Simulation summary

crystal & symmetry & functional & remark & E$_{form}$ [eV per atom] & measured \\
\hline
MnCr$_2$PbSe$_6$ & R3 & r²SCAN & - & -0.63 & - \\
Mg4CuGa & I422 & PET-OMAD-S (machine-learned potential) & - & -0.12 & - \\
V$_2$Re$_2$STe$_7$ & P3m1 & r²SCAN & doubtful: it includes the strain energy of another functional's geometry & -0.19 & - \\
HfTaSi$_2$C$_4$ & P3m1 & r²SCAN & - & -0.16 & - \\
LiZrPtIn & P4/nmm & r²SCAN & - & -0.72 & - \\
Ta$_3$MoSe$_8$ & Imm2 & r²SCAN+rVV10 & doubtful: it includes the strain energy of another functional's geometry & -0.87 & - \\
dizirconium silicide & I4/mcm & RPA@r²SCAN & - & -0.80 & formation enthalpy -210 kJ/mol, or -0.724 eV/atom (298 K) \\
PdCo$_3$SiGe$_3$ & Cm & MACE-MPA-0 (machine-learned potential) & - & -0.26 & - \\
AlCuS$_2$ & R$\bar{3}$m & mBEEF & doubtful: it includes the strain energy of another functional's geometry & -0.82 & - \\
Sr3Au2Zn2As4 & P-3m1 & GGA-PBEsol & - & -0.79 & - \\
potassium astatide & P6$_3$/mmc & GGA-PBEsol & - & -1.37 & - \\
Pb$_3$As$_2$O$_8$ & C2/m & LDA & doubtful: it includes the strain energy of another functional's geometry & -1.54 & Pb3As2O8 (P21/c): formation enthalpy -1780.2 kJ/mol (298 K) \\
TiS$_5$ & Cmcm & MACE-MPA-0+D3(BJ) (machine-learned potential) & - & -0.68 & - \\
SrAuO$_2$ & Cmmm & r²SCAN & - & -1.64 & - \\
Ni$_5$AgSe & P4/mmm & SevenNet-0 (machine-learned potential) & - & 0.07 & - \\
Sr2NiH4 & I4/mmm & HSE06 & - & -0.45 & - \\